Relaxed structures from a DFT study of F on S's site next to P on S's site in MoS2 (P63/mmc); 2H polytype, at the measured lattice

They can include metastable forms, forms that only their symmetry keeps from distorting, and reference structures, such as a clean host or a free molecule. Many lattices were held, and may come from another functional. Learned potentials proposed many of the starting structures, and made any amorphous part.

A supercell with the defect (1 F, 40 Mo, 1 P and 78 S atoms), relaxed in r2SCAN:
120
Lattice="12.676 0 0 1.5845 -2.7444 -12.324 1.5845 13.7222 0" pbc="T T T"
P 6.307 -1.819 -10.84
S 9.497 -1.825 -10.806
S 12.707 -1.823 -10.797
S 4.747 0.877 -10.797
S 7.919 0.911 -10.814
S 11.087 0.917 -10.812
S 14.275 0.882 -10.796
S 3.169 3.637 -10.803
S 6.337 3.665 -10.814
S 9.505 3.67 -10.813
S 12.676 3.66 -10.81
S 4.752 6.405 -10.812
S 7.922 6.423 -10.805
S 11.089 6.422 -10.804
S 14.26 6.405 -10.808
S 3.188 9.175 -10.797
S 6.324 9.188 -10.795
S 9.484 9.181 -10.788
S 12.689 9.164 -10.796
F 3.155 -1.832 -10.48
Mo 11.096 -0.91 -9.257
Mo 6.337 1.836 -9.263
Mo 9.505 1.839 -9.258
Mo 12.677 1.826 -9.261
Mo 4.752 4.571 -9.257
Mo 7.919 4.585 -9.258
Mo 11.091 4.582 -9.257
Mo 14.262 4.57 -9.255
Mo 3.17 7.323 -9.259
Mo 6.329 7.328 -9.255
Mo 12.682 7.326 -9.25
Mo 1.59 -0.92 -9.223
Mo 4.759 -0.918 -9.222
Mo 7.915 -0.91 -9.249
Mo 3.168 1.806 -9.239
Mo 9.503 7.333 -9.246
Mo 4.751 10.07 -9.224
Mo 7.894 10.087 -9.219
Mo 11.096 10.075 -9.247
Mo 14.281 10.078 -9.238
S 1.568 0.9 -7.689
S 4.777 0.912 -7.687
S 7.919 0.935 -7.701
S 11.087 0.923 -7.705
S 3.17 3.652 -7.699
S 6.339 3.663 -7.704
S 9.505 3.67 -7.704
S 12.674 3.658 -7.704
S 4.75 6.401 -7.703
S 7.916 6.414 -7.7
S 11.092 6.412 -7.698
S 14.265 6.403 -7.701
S 3.19 9.142 -7.687
S 6.3 9.144 -7.681
S 9.512 9.163 -7.687
S 12.684 9.157 -7.693
S 4.754 11.887 -7.676
S 7.917 11.926 -7.677
S 11.098 11.899 -7.695
S 14.265 11.919 -7.686
S 1.586 -0.919 -4.635
S 4.754 -0.917 -4.631
S 7.922 -0.916 -4.633
S 11.091 -0.917 -4.634
S 3.172 1.826 -4.637
S 6.338 1.826 -4.632
S 9.506 1.826 -4.634
S 12.675 1.827 -4.637
S 1.585 4.571 -4.636
S 4.755 4.57 -4.635
S 7.922 4.571 -4.635
S 11.091 4.571 -4.636
S 3.169 7.316 -4.634
S 6.338 7.316 -4.634
S 9.507 7.316 -4.636
S 12.676 7.316 -4.636
S 4.754 10.061 -4.632
S 7.922 10.062 -4.634
S 11.092 10.061 -4.635
S 14.262 10.061 -4.635
Mo 1.585 0.913 -3.085
Mo 4.753 0.913 -3.076
Mo 7.922 0.913 -3.077
Mo 11.092 0.913 -3.079
Mo 3.169 3.656 -3.081
Mo 6.338 3.656 -3.079
Mo 9.507 3.657 -3.08
Mo 12.676 3.656 -3.081
Mo 1.585 6.4 -3.08
Mo 4.754 6.401 -3.08
Mo 7.923 6.401 -3.08
Mo 11.092 6.401 -3.081
Mo 3.169 9.146 -3.079
Mo 6.338 9.146 -3.079
Mo 9.507 9.146 -3.08
Mo 12.676 9.146 -3.081
Mo 4.754 11.891 -3.077
Mo 7.922 11.891 -3.078
Mo 11.092 11.891 -3.079
Mo 14.261 11.891 -3.08
S 3.165 1.827 -1.524
S 6.337 1.827 -1.521
S 9.508 1.828 -1.524
S 12.68 1.826 -1.526
S 1.585 4.57 -1.526
S 4.752 4.571 -1.525
S 7.923 4.572 -1.526
S 11.092 4.572 -1.526
S 3.169 7.315 -1.526
S 6.338 7.316 -1.526
S 9.508 7.316 -1.526
S 12.676 7.316 -1.527
S 1.584 10.062 -1.525
S 4.754 10.061 -1.524
S 7.923 10.061 -1.524
S 11.092 10.061 -1.525
S 3.168 12.81 -1.524
S 6.337 12.807 -1.52
S 9.508 12.805 -1.523
S 12.677 12.806 -1.524

A supercell with the defect (1 F, 80 Mo, 1 P and 158 S atoms), relaxed in r2SCAN:
240
Lattice="17.4295 -2.7444 0 -6.338 10.9777 12.324 6.338 -10.9777 12.324" pbc="T T T"
S 6.338 -1.83 1.526
S 9.507 -1.83 1.526
S 12.676 -1.831 1.524
S 15.846 -1.83 1.525
S 1.584 0.916 1.525
Mo 9.507 -3.66 3.081
Mo 12.676 -3.659 3.08
Mo 15.845 -3.658 3.081
Mo 1.584 -0.914 3.081
Mo 4.754 -0.914 3.081
Mo 7.923 -0.914 3.081
Mo 11.092 -0.914 3.079
Mo 14.26 -0.915 3.078
Mo -0.001 1.833 3.079
Mo 3.168 1.833 3.078
S 7.923 -4.576 4.634
S 11.091 -4.576 4.634
S 14.26 -4.574 4.635
S 17.43 -4.574 4.636
S 3.169 -1.829 4.636
S 6.338 -1.83 4.636
S 9.508 -1.829 4.636
S 12.676 -1.829 4.635
S 15.845 -1.828 4.635
S 1.584 0.917 4.634
S 4.752 0.916 4.635
S 7.924 0.916 4.635
S 11.095 0.917 4.63
S 14.258 0.915 4.628
S -0.005 3.667 4.629
S 19.014 -9.15 7.686
S 4.754 -6.405 7.687
S 7.923 -6.405 7.686
S 11.092 -6.404 7.687
S 14.26 -6.404 7.687
S 17.428 -6.405 7.688
S 3.17 -3.662 7.686
S 6.338 -3.66 7.686
S 9.508 -3.66 7.686
S 12.676 -3.659 7.687
S 15.844 -3.659 7.687
S 1.583 -0.916 7.685
S 4.755 -0.917 7.685
S 7.922 -0.917 7.689
S 11.092 -0.915 7.688
S 14.26 -0.914 7.688
S -0.001 1.829 7.688
S 3.169 1.829 7.686
S 6.339 1.828 7.687
S 9.508 1.828 7.689
S 12.676 1.829 7.691
S -1.585 4.574 7.69
S 1.584 4.574 7.689
S 4.753 4.574 7.686
S 7.923 4.574 7.687
Mo 17.43 -10.064 9.243
Mo 20.599 -10.064 9.242
Mo 6.338 -7.319 9.241
Mo 9.507 -7.319 9.241
Mo 12.676 -7.319 9.243
Mo 15.844 -7.319 9.243
Mo 19.014 -7.32 9.241
Mo 4.754 -4.575 9.241
Mo 7.922 -4.575 9.24
Mo 11.092 -4.575 9.241
Mo 14.26 -4.574 9.242
Mo 17.43 -4.575 9.241
Mo 3.169 -1.831 9.236
Mo 6.337 -1.831 9.243
Mo 9.508 -1.83 9.242
Mo 12.676 -1.83 9.243
Mo 15.844 -1.83 9.243
Mo 1.585 0.913 9.242
Mo 4.753 0.912 9.24
Mo 7.923 0.913 9.242
Mo 11.092 0.914 9.244
Mo 14.261 0.914 9.245
Mo 0 3.658 9.244
Mo 3.169 3.658 9.242
Mo 6.338 3.659 9.241
Mo 9.507 3.659 9.243
Mo 12.676 3.659 9.246
Mo -1.584 6.403 9.246
Mo 1.585 6.403 9.245
Mo 4.754 6.403 9.243
S 20.599 -11.893 10.798
S 6.338 -9.148 10.798
S 9.507 -9.148 10.796
S 12.675 -9.148 10.799
S 15.845 -9.149 10.798
S 19.015 -9.148 10.797
S 4.754 -6.404 10.797
S 7.922 -6.404 10.796
S 11.091 -6.404 10.798
S 14.26 -6.403 10.798
S 17.43 -6.404 10.796
S 3.169 -3.657 10.796
S 6.338 -3.66 10.799
S 9.507 -3.661 10.796
S 12.676 -3.66 10.797
S 15.845 -3.66 10.797
S 1.588 -0.918 10.796
S 4.75 -0.918 10.797
S 7.921 -0.917 10.799
S 11.091 -0.916 10.799
S 14.26 -0.916 10.799
S 0.001 1.828 10.798
S 3.169 1.827 10.796
S 6.337 1.828 10.796
S 9.507 1.829 10.798
S 12.676 1.829 10.8
S -1.584 4.573 10.8
S 1.585 4.572 10.798
S 4.754 4.573 10.797
S 7.922 4.574 10.796
S 11.091 4.574 10.799
S -3.169 7.319 10.801
S 0 7.318 10.801
S 3.17 7.318 10.799
S 6.338 7.318 10.798
S 11.092 -10.062 13.849
S 14.261 -10.062 13.85
S 17.428 -10.063 13.845
S 20.598 -10.064 13.841
S 6.338 -7.31 13.849
S 9.504 -7.31 13.849
S 12.677 -7.318 13.85
S 11.091 -4.572 13.848
S 14.26 -4.575 13.847
P 6.307 -1.818 13.808
S 9.499 -1.824 13.845
S 12.674 -1.83 13.848
S 15.84 -1.828 13.841
S 7.921 0.912 13.837
S 11.093 0.916 13.846
S 14.259 0.916 13.848
S 3.17 3.644 13.85
S 0 3.66 13.845
S 6.337 3.666 13.84
S 9.508 3.665 13.843
S 12.677 3.659 13.849
S -1.585 6.404 13.85
S 1.585 6.404 13.849
S 4.753 6.405 13.848
S 7.922 6.408 13.847
S 11.092 6.405 13.849
S 15.856 -7.31 13.853
S 19.032 -7.293 13.853
S 17.458 -4.568 13.853
S 4.74 -4.537 13.854
S 7.898 -4.544 13.86
S 1.599 0.884 13.853
S 4.747 0.879 13.852
S -3.169 9.148 13.85
F 3.154 -1.832 14.169
Mo 12.677 -9.147 15.405
Mo 15.848 -9.146 15.403
Mo 19.015 -9.144 15.393
Mo 4.746 -6.397 15.396
Mo 7.918 -6.393 15.405
Mo 11.093 -6.401 15.404
Mo 14.264 -6.401 15.404
Mo 17.448 -6.39 15.41
Mo 3.166 -3.653 15.424
Mo 9.509 -3.651 15.402
Mo 12.678 -3.659 15.404
Mo 15.848 -3.658 15.395
Mo 6.309 -3.636 15.429
Mo 1.591 -0.921 15.425
Mo 4.759 -0.918 15.426
Mo 7.914 -0.911 15.4
Mo 11.092 -0.912 15.403
Mo 14.259 -0.914 15.402
Mo 0.001 1.824 15.392
Mo 3.168 1.809 15.41
Mo 6.337 1.836 15.387
Mo 9.508 1.835 15.397
Mo 12.676 1.83 15.404
Mo -1.585 4.573 15.403
Mo 1.585 4.571 15.401
Mo 4.753 4.572 15.4
Mo 7.921 4.578 15.399
Mo 11.092 4.576 15.403
Mo -3.169 7.319 15.405
Mo 0 7.318 15.405
S 7.918 0.933 16.948
S 9.505 -7.314 16.955
S 12.677 -7.318 16.959
S 15.852 -7.314 16.957
S 19.034 -7.324 16.961
S 4.716 -4.579 16.967
S 7.926 -4.561 16.961
S 11.091 -4.572 16.959
S 14.264 -4.571 16.957
S 17.435 -4.55 16.963
S 3.17 -1.835 16.972
S 6.333 -1.797 16.971
S 9.51 -1.827 16.956
S 12.676 -1.829 16.959
S 15.845 -1.827 16.951
S 1.569 0.899 16.959
S 4.776 0.912 16.961
S 11.088 0.918 16.956
S 14.26 0.915 16.959
S 0 3.655 16.952
S 3.17 3.653 16.954
S 6.338 3.659 16.951
S 9.505 3.662 16.953
S 12.675 3.66 16.959
S -1.584 6.403 16.959
S 17.431 -6.404 20.014
S 3.169 -3.66 20.016
S 6.338 -3.659 20.014
S 9.507 -3.659 20.014
S 12.676 -3.659 20.012
S 15.845 -3.659 20.012
S 1.585 -0.916 20.012
S 4.754 -0.916 20.015
S 7.922 -0.916 20.014
S 11.091 -0.916 20.012
S 14.26 -0.916 20.012
S -0.001 1.829 20.011
S 3.169 1.829 20.011
S 6.338 1.83 20.012
S 9.506 1.828 20.013
Mo 14.261 -4.574 21.566
Mo 17.43 -4.574 21.568
Mo 3.169 -1.829 21.57
Mo 6.338 -1.83 21.57
Mo 9.507 -1.83 21.569
Mo 12.676 -1.83 21.567
Mo 15.845 -1.83 21.567
Mo 1.584 0.914 21.566
Mo 4.754 0.915 21.567
Mo 7.922 0.914 21.568
S 15.845 -3.659 23.122
S 1.584 -0.914 23.123
S 4.753 -0.914 23.124
S 7.923 -0.915 23.124
S 11.092 -0.915 23.123

A supercell with the defect (1 F, 80 Mo and 159 S atoms, charge -1), relaxed in r2SCAN:
240
Lattice="17.4295 -2.7444 0 -6.338 10.9777 12.324 6.338 -10.9777 12.324" pbc="T T T"
S 6.338 -1.83 1.527
S 9.507 -1.83 1.526
S 12.675 -1.829 1.526
S 15.843 -1.83 1.526
S 1.581 0.914 1.526
Mo 9.506 -3.659 3.081
Mo 12.675 -3.658 3.081
Mo 15.843 -3.658 3.08
Mo 1.583 -0.913 3.081
Mo 4.755 -0.914 3.081
Mo 7.923 -0.916 3.082
Mo 11.091 -0.915 3.081
Mo 14.258 -0.915 3.081
Mo -0.004 1.83 3.082
Mo 3.169 1.827 3.077
S 7.922 -4.573 4.636
S 11.09 -4.571 4.636
S 14.26 -4.571 4.635
S 17.428 -4.571 4.635
S 3.169 -1.826 4.636
S 6.338 -1.83 4.636
S 9.507 -1.83 4.636
S 12.675 -1.829 4.636
S 15.843 -1.828 4.637
S 1.584 0.918 4.635
S 4.753 0.918 4.636
S 7.924 0.915 4.637
S 11.092 0.914 4.636
S 14.262 0.915 4.635
S 0.004 3.669 4.634
S 19.013 -9.149 7.69
S 4.753 -6.404 7.688
S 7.923 -6.404 7.688
S 11.093 -6.404 7.689
S 14.261 -6.405 7.69
S 17.429 -6.405 7.69
S 3.168 -3.66 7.689
S 6.338 -3.66 7.688
S 9.507 -3.661 7.689
S 12.676 -3.661 7.688
S 15.845 -3.66 7.689
S 1.584 -0.916 7.689
S 4.753 -0.915 7.687
S 7.923 -0.915 7.685
S 11.092 -0.915 7.686
S 14.261 -0.915 7.688
S 0 1.829 7.688
S 3.169 1.828 7.686
S 6.338 1.829 7.687
S 9.507 1.829 7.687
S 12.676 1.829 7.688
S -1.584 4.574 7.687
S 1.585 4.575 7.685
S 4.753 4.574 7.684
S 7.922 4.574 7.686
Mo 17.429 -10.065 9.244
Mo 20.599 -10.064 9.243
Mo 6.338 -7.319 9.243
Mo 9.507 -7.32 9.243
Mo 12.676 -7.319 9.245
Mo 15.845 -7.32 9.246
Mo 19.014 -7.319 9.245
Mo 4.753 -4.574 9.243
Mo 7.922 -4.574 9.244
Mo 11.092 -4.574 9.245
Mo 14.261 -4.574 9.244
Mo 17.43 -4.574 9.245
Mo 3.17 -1.83 9.243
Mo 6.339 -1.829 9.241
Mo 9.507 -1.829 9.241
Mo 12.676 -1.83 9.241
Mo 15.845 -1.83 9.243
Mo 1.585 0.914 9.243
Mo 4.754 0.914 9.242
Mo 7.923 0.914 9.242
Mo 11.091 0.914 9.243
Mo 14.261 0.914 9.243
Mo 0.001 3.659 9.242
Mo 3.169 3.658 9.24
Mo 6.337 3.659 9.241
Mo 9.507 3.659 9.242
Mo 12.676 3.659 9.242
Mo -1.583 6.403 9.241
Mo 1.586 6.404 9.24
Mo 4.752 6.404 9.24
S 20.598 -11.894 10.797
S 6.338 -9.148 10.798
S 9.507 -9.149 10.799
S 12.676 -9.15 10.799
S 15.845 -9.15 10.8
S 19.015 -9.149 10.799
S 4.754 -6.404 10.798
S 7.923 -6.405 10.797
S 11.09 -6.405 10.798
S 14.261 -6.403 10.8
S 17.43 -6.404 10.8
S 3.17 -3.659 10.799
S 6.337 -3.657 10.798
S 9.507 -3.657 10.8
S 12.677 -3.657 10.798
S 15.845 -3.659 10.799
S 1.586 -0.915 10.799
S 4.755 -0.915 10.798
S 7.923 -0.916 10.797
S 11.09 -0.916 10.798
S 14.259 -0.915 10.798
S 0 1.83 10.798
S 3.17 1.829 10.797
S 6.338 1.829 10.797
S 9.507 1.829 10.798
S 12.676 1.829 10.798
S -1.584 4.573 10.797
S 1.586 4.574 10.796
S 4.753 4.574 10.796
S 7.922 4.574 10.796
S 11.091 4.573 10.797
S -3.168 7.317 10.797
S 0.001 7.317 10.797
S 3.169 7.317 10.797
S 6.337 7.317 10.796
S 20.596 -10.063 13.85
S 6.326 -7.33 13.842
S 9.507 -7.329 13.841
S 12.687 -7.33 13.842
S 7.887 -4.61 13.788
S 11.125 -4.611 13.789
S 7.921 6.404 13.849
S 11.09 6.405 13.849
S 11.094 -10.064 13.851
S 14.262 -10.065 13.852
S 17.43 -10.063 13.85
S 15.849 -7.318 13.851
S 19.018 -7.315 13.855
S 4.753 -4.568 13.852
S 14.261 -4.568 13.851
S 17.434 -4.57 13.858
S 3.194 -1.822 13.872
S 6.376 -1.797 13.886
S 9.506 -1.828 13.866
S 12.635 -1.797 13.884
S 15.82 -1.823 13.87
S 1.583 0.913 13.861
S 4.76 0.907 13.872
S 7.917 0.887 13.878
S 11.093 0.886 13.877
S 14.251 0.908 13.869
S -0.005 3.656 13.857
S 3.169 3.653 13.856
S 6.337 3.657 13.854
S 9.506 3.656 13.85
S 12.675 3.658 13.852
S -1.587 6.399 13.854
S 1.584 6.401 13.851
S 4.753 6.403 13.85
S -3.169 9.149 13.851
Mo 9.507 -3.716 15.248
Mo 12.679 -9.148 15.406
Mo 15.846 -9.149 15.406
Mo 19.014 -9.149 15.406
Mo 4.754 -6.405 15.402
Mo 7.914 -6.408 15.382
Mo 11.1 -6.409 15.382
Mo 14.26 -6.404 15.402
Mo 17.431 -6.404 15.409
Mo 3.174 -3.661 15.414
Mo 6.358 -3.664 15.394
Mo 12.655 -3.663 15.393
Mo 15.842 -3.661 15.413
Mo 1.591 -0.916 15.416
Mo 4.778 -0.909 15.438
Mo 14.235 -0.908 15.435
Mo -0.008 1.829 15.414
Mo 3.169 1.828 15.417
Mo 6.334 1.84 15.421
Mo 9.506 1.834 15.414
Mo 12.678 1.841 15.42
Mo -1.588 4.572 15.414
Mo 1.583 4.573 15.408
Mo 4.754 4.576 15.408
Mo 7.922 4.577 15.406
Mo 11.09 4.577 15.406
Mo -3.171 7.321 15.406
Mo 0 7.318 15.406
Mo 7.976 -0.915 15.454
Mo 11.036 -0.916 15.454
S 9.506 -7.308 16.94
S 7.981 -4.526 16.918
S 11.033 -4.526 16.918
F 9.506 -1.37 16.913
S 12.672 -7.309 16.958
S 15.842 -7.318 16.959
S 19.015 -7.322 16.965
S 4.771 -4.573 16.954
S 14.243 -4.572 16.953
S 17.429 -4.577 16.965
S 6.387 -1.854 16.983
S 12.627 -1.853 16.981
S 3.178 -1.833 16.973
S 15.834 -1.833 16.97
S 1.58 0.914 16.968
S 4.756 0.923 16.982
S 7.923 0.931 16.974
S 11.089 0.931 16.973
S 14.257 0.922 16.98
S 0 3.659 16.965
S 3.168 3.663 16.964
S 6.338 3.673 16.968
S 9.506 3.666 16.963
S 12.675 3.673 16.967
S -1.585 6.407 16.962
S 17.43 -6.404 20.011
S 3.17 -3.659 20.011
S 6.341 -3.66 20.009
S 9.507 -3.655 20.006
S 12.673 -3.66 20.009
S 15.845 -3.659 20.011
S 1.585 -0.915 20.013
S 4.756 -0.916 20.013
S 7.926 -0.917 20.011
S 11.087 -0.916 20.01
S 14.259 -0.916 20.012
S 0 1.829 20.012
S 3.169 1.828 20.012
S 6.339 1.829 20.014
S 9.507 1.828 20.014
Mo 14.259 -4.574 21.565
Mo 17.43 -4.575 21.567
Mo 3.17 -1.83 21.567
Mo 6.341 -1.831 21.567
Mo 9.507 -1.83 21.569
Mo 12.673 -1.83 21.566
Mo 15.844 -1.83 21.566
Mo 1.584 0.914 21.567
Mo 4.754 0.914 21.568
Mo 7.923 0.912 21.568
S 15.844 -3.66 23.121
S 1.585 -0.916 23.122
S 4.755 -0.916 23.122
S 7.923 -0.917 23.125
S 11.092 -0.916 23.124

A supercell with the defect (80 Mo, 1 P and 159 S atoms, charge -1), relaxed in r2SCAN:
240
Lattice="17.4295 -2.7444 0 -6.338 10.9777 12.324 6.338 -10.9777 12.324" pbc="T T T"
S 6.338 -1.83 1.524
S 9.507 -1.83 1.525
S 12.675 -1.83 1.525
S 15.845 -1.83 1.526
S 1.584 0.914 1.526
Mo 9.507 -3.659 3.08
Mo 12.675 -3.659 3.081
Mo 15.845 -3.66 3.08
Mo 1.584 -0.915 3.082
Mo 4.753 -0.916 3.079
Mo 7.923 -0.916 3.08
Mo 11.091 -0.915 3.081
Mo 14.259 -0.915 3.08
Mo 0 1.83 3.08
Mo 3.168 1.829 3.08
S 7.922 -4.574 4.634
S 11.091 -4.574 4.636
S 14.26 -4.574 4.636
S 17.43 -4.574 4.638
S 3.169 -1.83 4.637
S 6.338 -1.831 4.635
S 9.507 -1.83 4.636
S 12.676 -1.829 4.636
S 15.844 -1.829 4.635
S 1.584 0.914 4.638
S 4.754 0.914 4.635
S 7.922 0.914 4.635
S 11.091 0.914 4.637
S 14.26 0.914 4.635
S 0 3.659 4.637
P 1.586 -0.921 7.636
S 19.015 -9.155 7.686
S 4.753 -6.405 7.687
S 7.923 -6.404 7.689
S 11.092 -6.403 7.688
S 14.264 -6.404 7.691
S 17.436 -6.399 7.692
S 3.164 -3.654 7.691
S 6.336 -3.659 7.691
S 9.507 -3.659 7.688
S 12.677 -3.659 7.688
S 15.858 -3.664 7.691
S 4.743 -0.92 7.691
S 7.922 -0.915 7.688
S 11.091 -0.914 7.688
S 14.259 -0.915 7.686
S 0.007 1.815 7.69
S 3.163 1.814 7.69
S 6.341 1.829 7.685
S 9.508 1.83 7.687
S 12.675 1.83 7.687
S -1.583 4.571 7.688
S 1.585 4.568 7.691
S 4.753 4.57 7.687
S 7.924 4.574 7.688
Mo 17.43 -10.068 9.242
Mo 20.599 -10.068 9.242
Mo 6.338 -7.321 9.242
Mo 9.508 -7.319 9.243
Mo 12.676 -7.319 9.243
Mo 15.847 -7.324 9.245
Mo 19.015 -7.33 9.242
Mo 4.754 -4.579 9.245
Mo 7.923 -4.574 9.243
Mo 11.091 -4.574 9.243
Mo 14.259 -4.574 9.245
Mo 6.34 -1.83 9.245
Mo 9.508 -1.829 9.243
Mo 12.674 -1.829 9.242
Mo 15.84 -1.829 9.241
Mo 4.761 0.914 9.241
Mo 7.925 0.916 9.242
Mo 11.091 0.916 9.243
Mo 14.258 0.915 9.241
Mo -0.001 3.656 9.244
Mo 3.171 3.655 9.244
Mo 6.341 3.658 9.241
Mo 9.509 3.659 9.242
Mo 12.676 3.66 9.243
Mo -1.585 6.403 9.242
Mo 1.585 6.402 9.243
Mo 4.754 6.402 9.242
Mo 17.436 -4.576 9.254
Mo 3.165 -1.831 9.254
Mo 1.585 0.903 9.254
S 20.599 -11.895 10.798
S 15.846 -9.153 10.797
S 19.015 -9.156 10.798
S 6.338 -9.149 10.798
S 9.507 -9.148 10.798
S 12.676 -9.149 10.798
S 4.754 -6.408 10.797
S 7.923 -6.405 10.796
S 11.092 -6.403 10.798
S 14.262 -6.405 10.797
S 17.436 -6.419 10.801
S 3.165 -3.675 10.801
S 6.338 -3.66 10.797
S 9.507 -3.659 10.798
S 12.675 -3.659 10.798
S 15.839 -3.652 10.8
S 1.585 -0.92 10.807
S 4.761 -0.908 10.8
S 7.924 -0.914 10.797
S 11.092 -0.914 10.798
S 14.258 -0.914 10.796
S -0.011 1.826 10.8
S 3.182 1.825 10.8
S 6.342 1.83 10.796
S 9.508 1.83 10.798
S 12.676 1.83 10.797
S -1.585 4.572 10.796
S 1.585 4.569 10.796
S 4.755 4.572 10.796
S 7.923 4.574 10.796
S 11.092 4.574 10.798
S -3.169 7.318 10.798
S 0 7.317 10.797
S 3.169 7.317 10.797
S 6.338 7.318 10.798
S 11.091 -10.063 13.849
S 17.429 -10.063 13.85
S 12.676 -7.318 13.85
S 11.091 -4.574 13.85
S 14.261 -4.574 13.85
S 9.507 -1.83 13.85
S 12.676 -1.83 13.849
S 15.845 -1.83 13.849
S 1.585 0.914 13.85
S 7.922 0.914 13.849
S 11.091 0.914 13.848
S 14.261 0.914 13.847
S 0 3.658 13.848
S 3.17 3.658 13.849
S 6.338 3.659 13.849
S 9.506 3.659 13.85
S 12.676 3.659 13.847
S -1.584 6.403 13.847
S 1.585 6.404 13.848
S 4.754 6.403 13.85
S 11.092 6.404 13.85
S -3.17 9.149 13.849
S 14.261 -10.063 13.85
S 20.598 -10.062 13.85
S 6.338 -7.318 13.85
S 9.506 -7.318 13.85
S 15.846 -7.318 13.851
S 19.014 -7.318 13.852
S 4.753 -4.573 13.851
S 7.922 -4.574 13.851
S 17.429 -4.574 13.852
S 3.169 -1.83 13.852
S 6.337 -1.83 13.852
S 4.753 0.914 13.852
S 7.922 6.403 13.85
Mo 12.676 -9.148 15.404
Mo 15.845 -9.148 15.406
Mo 19.013 -9.148 15.406
Mo 4.753 -6.403 15.406
Mo 7.922 -6.403 15.406
Mo 11.091 -6.403 15.405
Mo 14.261 -6.403 15.406
Mo 17.429 -6.404 15.407
Mo 3.169 -3.659 15.407
Mo 6.338 -3.659 15.407
Mo 9.507 -3.659 15.406
Mo 12.676 -3.659 15.405
Mo 15.845 -3.659 15.406
Mo 1.584 -0.914 15.407
Mo 4.753 -0.915 15.407
Mo 7.923 -0.915 15.405
Mo 11.091 -0.915 15.404
Mo 14.261 -0.915 15.404
Mo 0 1.829 15.404
Mo 3.169 1.83 15.406
Mo 6.338 1.83 15.405
Mo 9.507 1.829 15.403
Mo 12.676 1.829 15.401
Mo -1.584 4.574 15.402
Mo 1.585 4.574 15.403
Mo 4.753 4.574 15.405
Mo 7.922 4.574 15.405
Mo 11.091 4.574 15.403
Mo -3.169 7.318 15.402
Mo 0 7.318 15.402
S 9.507 -7.319 16.96
S 12.676 -7.318 16.959
S 15.844 -7.319 16.961
S 19.014 -7.319 16.962
S 4.754 -4.575 16.962
S 7.923 -4.574 16.962
S 11.092 -4.574 16.961
S 14.26 -4.574 16.961
S 17.429 -4.573 16.962
S 3.169 -1.829 16.962
S 6.339 -1.829 16.962
S 9.507 -1.829 16.96
S 12.676 -1.829 16.96
S 15.845 -1.829 16.96
S 1.584 0.916 16.961
S 4.754 0.916 16.961
S 7.923 0.915 16.959
S 11.092 0.915 16.958
S 14.26 0.915 16.957
S 0 3.66 16.958
S 3.169 3.66 16.96
S 6.338 3.659 16.961
S 9.507 3.659 16.959
S 12.676 3.658 16.957
S -1.585 6.404 16.958
S 17.43 -6.404 20.012
S 3.169 -3.659 20.012
S 6.338 -3.66 20.012
S 9.507 -3.661 20.012
S 12.676 -3.66 20.012
S 15.845 -3.659 20.012
S 1.584 -0.915 20.012
S 4.754 -0.915 20.012
S 7.922 -0.916 20.012
S 11.092 -0.918 20.011
S 14.261 -0.918 20.011
S 0 1.828 20.011
S 3.169 1.829 20.012
S 6.338 1.83 20.012
S 9.509 1.828 20.012
Mo 14.261 -4.574 21.566
Mo 17.43 -4.574 21.567
Mo 3.169 -1.83 21.567
Mo 6.338 -1.83 21.567
Mo 9.507 -1.831 21.567
Mo 12.676 -1.832 21.567
Mo 15.845 -1.831 21.567
Mo 1.584 0.914 21.567
Mo 4.754 0.914 21.567
Mo 7.922 0.912 21.566
S 15.845 -3.66 23.122
S 1.585 -0.915 23.122
S 4.754 -0.915 23.122
S 7.922 -0.916 23.122
S 11.092 -0.917 23.122
